r²SCAN on r²SCAN+rVV10 geometries gives a surface Ir atom (bonded to 9 Ir, and to O of the adsorbate; 1.2 Å below the adsorbate-free surface's top heavy atom) beside intact adsorbed MoO2Cl2 on Ir(111)-(2×2) with 0.25 ML of O in fcc sites (θ = 0.98 nm⁻²) (remark: a bond of the surface opens) a Bader charge of Ir (ground state) of 0.20 e and a Bader charge of Ir (with the core hole, counting its charge) of 0.03 e.

r²SCAN+rVV10 predicts that single Ir atom on freestanding 1H-MoSe$_{2}$ monolayer with one Se vacancy in the top Se layer (adsorbed from above) has a Bader charge of Ir of -0.46 e, a Hirshfeld moment of Ir of 0.62 μB, a net spin moment of 1 μB and a shortest Ir-Mo distance of 2.50 Å.

r2SCAN gives an extra Ir atom in amorphous TaB2 (relaxed from the largest voids, mean over sites) (remark: a learned potential made the glass) a Bader charge of Ir (at rest) of -0.87 e, a Bader volume of Ir (at rest) of 16.3 Å³, a magnetic moment of Ir (at rest) of 0.0 μB and a distance from Ir to its nearest atom (at rest) of 2.10 Å.

r²SCAN+rVV10 predicts that single Ir atom on freestanding 1H-MoTe$_{2}$ monolayer with one Te vacancy in the top Te layer (adsorbed from above) has a Bader charge of Ir of -0.68 e, a Hirshfeld moment of Ir of 0.37 μB, a net spin moment of 1 μB, a shortest Ir-Mo distance of 2.38 Å and a shortest Ir-Te distance of 2.83 Å.

r²SCAN+rVV10 predicts that single Ir atom on unsupported 1H-phase WSe$_{2}$ monolayer with a pore left by removing one W and its full shell of six Se (relaxed adsorption geometry) has a Bader charge of Ir of -0.78 e, a Hirshfeld moment of Ir of 0.12 μB, a net spin moment of 3 μB and a shortest Ir-W distance of 2.39 Å.

r²SCAN+rVV10 gives one Ir atom on free-standing monolayer 1H-MoS2 with two S vacancies, one in each face and as close as they can be, at 6% biaxial tension (where it lands) a Bader charge of Ir of -0.72 e, a Hirshfeld moment of Ir of 0.06 μB, a net spin moment of 1 μB and a shortest Ir-Mo distance of 2.38 Å.

r2SCAN predicts that interstitial Ir in amorphous TiN (initially placed in the largest voids and relaxed, averaged over sites) (remark: a learned potential made the glass) has a Bader charge of Ir (at the easiest hop's saddle) of -0.72 e, a Bader volume of Ir (at the easiest hop's saddle) of 21.1 Å³, a magnetic moment of Ir (at the easiest hop's saddle) of 0.0 μB and a distance from Ir to its nearest atom (at the easiest hop's saddle) of 2.07 Å.

r2SCAN predicts that interstitial Ir in amorphous SiO$_{2}$ (charge state +2, ground-state site in each structural model, averaged over models) (remark: a learned potential made the glass) has a Bader charge of Ir of 1.01 e and a net spin moment of 1 μB.

r2SCAN predicts that an Ir atom occupying an Ta site in amorphous Ta$_{39}$Al$_{14}$N$_{47}$ (avg. over sites) (remark: a learned potential made the glass) has a Bader charge of Ir of -0.05 e, a Bader volume of Ir of 18.5 Å³, a magnetic moment of Ir of 0.0 μB and a distance from Ir to its nearest atom of 2.08 Å.

r2SCAN predicts that interstitial Ir in amorphous Ru$_{37}$Ta$_{37}$N$_{26}$ (initially placed in the largest voids and relaxed, averaged over sites) (remark: a learned potential made the glass) has a Bader charge of Ir (at rest) of -1.11 e, a Bader volume of Ir (at rest) of 19.9 Å³, a magnetic moment of Ir (at rest) of 0.0 μB and a distance from Ir to its nearest atom (at rest) of 2.33 Å.

r2SCAN gives interstitial Ir in amorphous Ni$_{60}$Nb$_{40}$ (initially placed in the largest voids and relaxed, averaged over sites) (remark: a learned potential made the glass) a Bader charge of Ir (at rest) of -1.31 e, a Bader volume of Ir (at rest) of 19.2 Å³, a magnetic moment of Ir (at rest) of 0.0 μB and a distance from Ir to its nearest atom (at rest) of 2.47 Å.

r2SCAN predicts that interstitial Ir in amorphous Si$_{3}$N$_{4}$ (charge state +3, ground-state site in each structural model, averaged over models) (remark: a learned potential made the glass; charge or spin leaves the guest in some cells; an electronic state is unsure; the guest binds to a flaw of the glass in some cells) has a Bader charge of Ir of 0.87 e and a net spin moment of 0 μB.

r2SCAN predicts that an extra Ir atom in amorphous Zr41Si11N48 (relaxed from the largest voids, mean over sites) (remark: a learned potential made the glass) has a Bader charge of Ir (at the easiest hop's saddle) of -1.53 e, a Bader volume of Ir (at the easiest hop's saddle) of 26.6 Å³, a magnetic moment of Ir (at the easiest hop's saddle) of 0.0 μB and a distance from Ir to its nearest atom (at the easiest hop's saddle) of 2.21 Å.

r2SCAN predicts that Ir_W at the (112) CTB in cubic W (Im-3m) has a Bader charge of Ir (on the site nearest the fault plane) of -1.29 e, a distance from Ir to its nearest atom (on the site nearest the fault plane) of 2.753 Å, a Bader charge of Ir (far from the fault) of -1.32 e, a distance from Ir to its nearest atom (far from the fault) of 2.77 Å and a relaxation volume (far from the fault) of -1.4 Å³.

r2SCAN predicts that interstitial Ir in amorphous Pd$_{78}$Cu$_{6}$Si$_{16}$ (initially placed in the largest voids and relaxed, averaged over sites) (remark: a learned potential made the glass) has a Bader charge of Ir (at rest) of -0.67 e, a Bader volume of Ir (at rest) of 17.8 Å³, a magnetic moment of Ir (at rest) of 0.0 μB and a distance from Ir to its nearest atom (at rest) of 2.37 Å.

r2SCAN predicts that interstitial Ir in amorphous Ta$_{40}$W$_{35}$Si$_{25}$ (initially placed in the largest voids and relaxed, averaged over sites) (remark: a learned potential made the glass) has a Bader charge of Ir (at the easiest hop's saddle) of -1.84 e, a Bader volume of Ir (at the easiest hop's saddle) of 20.8 Å³, a magnetic moment of Ir (at the easiest hop's saddle) of 0.0 μB and a distance from Ir to its nearest atom (at the easiest hop's saddle) of 2.35 Å.

r2SCAN predicts that an iridium-on-copper substitution in tetragonal CuAl$_{2}$ (I4/mcm) has a Bader charge of Ir of -4.46 e, a magnetic moment of Ir of 0.0 μB, a relaxation volume of 4.5 Å³, a shortest Ir-Cu distance of 2.51 Å and a shortest Ir-Al distance of 2.55 Å.

r2SCAN gives interstitial Ir in amorphous Ti$_{35}$Al$_{15}$N$_{50}$ (initially placed in the largest voids and relaxed, averaged over sites) (remark: a learned potential made the glass) a Bader charge of Ir (at rest) of -1.18 e, a Bader volume of Ir (at rest) of 24.8 Å³, a magnetic moment of Ir (at rest) of 0.0 μB and a distance from Ir to its nearest atom (at rest) of 2.09 Å.

r2SCAN gives interstitial Ir in amorphous Ru$_{70}$Ta$_{30}$ (initially placed in the largest voids and relaxed, averaged over sites) (remark: a learned potential made the glass) a Bader charge of Ir (at the easiest hop's saddle) of -0.98 e, a Bader volume of Ir (at the easiest hop's saddle) of 18.7 Å³, a magnetic moment of Ir (at the easiest hop's saddle) of 0.0 μB and a distance from Ir to its nearest atom (at the easiest hop's saddle) of 2.47 Å.

r2SCAN predicts that an extra Ir atom in amorphous Ta4N5 (relaxed from the largest voids, mean over sites) (remark: a learned potential made the glass) has a Bader charge of Ir (at the easiest hop's saddle) of -0.48 e, a Bader volume of Ir (at the easiest hop's saddle) of 20.4 Å³, a magnetic moment of Ir (at the easiest hop's saddle) of 0.0 μB and a distance from Ir to its nearest atom (at the easiest hop's saddle) of 2.12 Å.

r²SCAN+rVV10 predicts that single Ir atom on free-standing ML 1T-TiS$_{2}$ with a top-bottom S vacancy pair at the shortest possible separation (relaxed adsorption geometry) has a Bader charge of Ir of -0.81 e, a shortest Ir-S distance of 2.33 Å and a shortest Ir-Ti distance of 2.42 Å.

r2SCAN gives an Ir atom occupying an Ti site in amorphous Ru$_{50}$Ti$_{50}$ (avg. over sites) (remark: a learned potential made the glass) a Bader charge of Ir of -1.15 e, a Bader volume of Ir of 19.7 Å³, a magnetic moment of Ir of 0.0 μB and a distance from Ir to its nearest atom of 2.47 Å.

r²SCAN+rVV10 predicts that one Ir atom on free-standing pristine graphene, at 4% biaxial tension (where it lands) has a Bader charge of Ir of 0.15 e, a Hirshfeld moment of Ir of 1.02 μB, a net spin moment of 1 μB and a shortest Ir-C distance of 2.05 Å.

r2SCAN predicts that interstitial Ir in amorphous Ni$_{50}$Ta$_{50}$ (initially placed in the largest voids and relaxed, averaged over sites) (remark: a learned potential made the glass) has a Bader charge of Ir (at rest) of -1.50 e, a Bader volume of Ir (at rest) of 20.0 Å³, a magnetic moment of Ir (at rest) of 0.0 μB and a distance from Ir to its nearest atom (at rest) of 2.51 Å.